Computed values

compound, symmetry, method, result
ZnMg₅O₆, "P3̄m1, no. 164", r²SCAN, calculated electronic band gap 4.5 eV
Ni₂Zr₃CoSi₃, "P3m1, no. 156", GGA-PBE, atomic volume 17 Å^3/atom